Task: estimate the DFT (PBE) result for Ni4FeRu3 (space group R-3m) (at 7.5 GPa).
Answer: cell parameter a 5.125 angstrom, c-axis lattice parameter 12.53 angstrom, crystal density 10.38 g cm⁻³, average nearest-neighbour interatomic distance 2.558 angstrom, shortest Ru–neighbor distance in the first coordination shell 2.558 angstrom and longest Ru bond length in the first coordination shell 2.562 angstrom

Task: estimate the DFT (PBE) result for a sheet of InTe.
Answer: conduction band minimum below the vacuum level 4.0 eV